| Compound | Symmetry | System | Theory | Remark | Calculated band gap [eV] |
|---|---|---|---|---|---|
| SnTaVS6 | #8 | 2D sheet, 2-layer slab | LDA | - | 0.0 |
| NbVC | #62 | (010) face, 8.9 Å thick film | vdW-DF3-opt2 | - | 0.0 |
| Ta4CrMn | Amm2 | - | mBEEF | - | 0.0 |
| Ta3Se12I | #128 | - | HSE06 | doubtful: the cell's symmetry or starting geometry may have kept it from a lower structure | 0.5 |
| MgCe2Cu2 | P4/mbm | - | r2SCAN+SOC | - | 0.0 |
| BaMg5Pt2 | #71 | (010) face, 4.1 Å thick film | HSE12s | - | 0.0 |
| NbAu4 | I4/mmm | - | HSEsol | - | 0.0 |
| MgNi5AsP | #15 | - | HSE03 | - | 0.0 |
| SrMgCl4 | Cmmm | - | SCAN+rVV10 | - | 5.0 |
| Sc4AsTe3 | I4/mmm | (100) surface, 11.4 Å film | HSEsol | - | 0.0 |
| NiBi2O6 | #136 | (001) face, 14.7 Å thick film | HSE06 | - | 0.0 |
| MgZnC2N4 | #24 | - | mBJ | - | 5.5 |
| PbSn2Te3 | #71 | - | HSEsol+SOC | doubtful: the gap is so narrow that the bands may be crossed or inverted | 0.0 |
| Ge2Si10H3 | - | sheet, with Br for the outermost H | sX-LDA | - | 0.8 |
| TiCr2TeS5 | Cm | - | HISS | - | 0.0 |
| YAu2Al2 | #139 | (100) face, 6.1 Å thick film | PBEsol | - | 0.0 |
| Mg2Pb3GeSn2Se8 | #12 | - | evGW0@r2SCAN | - | 0.6 |
| BaCo2N2 | #140 | (101) face, 10.0 Å thick film | PBEsol | - | 0.0 |
| Ni4Zn | R-3m | (10-11) surface, 6.5 Å film | HSE06 | - | 0.0 |
| SrO2 | Immm | (100) surface, 10.5 Å film | GW (G₀W₀@r2SCAN) | doubtful | 4.1 |
| WCr2 | #139 | (001) face, 13.2 Å thick film | SCAN+rVV10 | doubtful | 0.0 |
| Au3Zn | P-6m2 | (11-20) surface, 8.7 Å film | HSE06 | - | 0.0 |
| Ge2SnCl4F4 | #12 | - | rSCAN | - | 2.5 |
| CaLa2Te3 | P-3m1 | - | HSE06 | - | 0.0 |
| Ba2CoB2O6 | #12 | (100) face, 12.5 Å thick film | r²SCAN | not the ground state | 1.4 |
| Bi2SbTe | #166 | (11-20) face, 11.5 Å thick film | HSE06 | - | 0.0 |
| Li3MgW2Pd18 | #107 | - | HSE06 | - | 0.0 |
| HfTiSi2O8 | #71 | (010) face, 9.4 Å thick film | TASK | - | 1.8 |
| MgPrGa | #189 | - | HSE06 | - | 0.0 |
| MgPt4Ni4 | #139 | - | LDA | - | 0.0 |
| LaRh2CoGa4 | #166 | - | HSE06 | - | 0.0 |
| Mg5Rh6Cu | #71 | (001) face, 13.0 Å thick film | HSE12 | - | 0.0 |